Computed values

compound & space group & method & theoretical band gap [eV] \\
\hline
KPN2 & Fd-3m, No. 227 & TASK & 4.68 \\